Computed values

- AlGaN₂ (P4/mmm): WC mean atomic volume 9 Å³/atom
- VNbO4 (P21): r2SCAN meta-GGA mean atomic volume 11 Å³/atom